First-principles data

We ran r2SCAN meta-GGA on KMg₄Sb₃ (space group R3̄m, rhombohedral) and found that its average electron effective mass is 0.30 m₀.
When Cs₂BaH₄ (space group I4/mmm, tetragonal) is calculated with WC, the average electron effective mass is 0.65 m₀.
When CsAuBr₆ (space group R3̄, rhombohedral) is calculated with TASK (remark: doubtful), the average electron effective mass is 2.04 m₀.
We ran r2SCAN+D4 on Ba₂CdF₆ (space group P3̄m1, trigonal) and found that its average electron effective mass is 0.56 m₀.
We ran r2SCAN+D3(BJ) on Li₃AgGe₂O₆ (space group P2₁, monoclinic) and found that its average electron effective mass is 0.45 m₀.
We ran DFT (PBEsol) on Rb₂TlPO₄ (space group I4̄2m, tetragonal) and found that its average electron effective mass is 1.82 m₀.
We ran r2SCAN meta-GGA on CsH₂SI (space group Pmma, orthorhombic) and found that its average electron effective mass is 0.47 m₀.
When Al₇PAs₆ (space group R3m, rhombohedral) is calculated with r2SCAN meta-GGA, the average electron effective mass is 0.32 m₀.
When Ba₃Cd₃SbAs₂H₃ (space group R3, rhombohedral) is calculated with DFT (PBEsol), the average electron effective mass is 0.15 m₀.
When NaGaIn₂F₆ (space group R3̄m, rhombohedral) is calculated with DFT (PBEsol), the average electron effective mass is 0.46 m₀.
We ran DFT (PBEsol) on Cs₃Rb₃Au₄I₂ (space group C2/m, monoclinic) and found that its average electron effective mass is 0.50 m₀.
When InAl₄As₃P₂ (space group Imm2, orthorhombic) is calculated with WC, the average electron effective mass is 0.38 m₀.
When NaAlS2 (space group R-3m) is calculated with r2SCAN meta-GGA, the average electron effective mass is 0.42 m₀.
We ran r2SCAN+D3(BJ) on Br₂ICl (space group C2/m, monoclinic) and found that its average electron effective mass is 1.51 m₀.
When MgGa₂PbN₄ (space group I4̄2m, tetragonal) is calculated with DFT (PBEsol), the average electron effective mass is 0.08 m₀.
When Cd₂HgAsI₃ (space group Pm, monoclinic) is calculated with BEEF-vdW, the average electron effective mass is 0.15 m₀.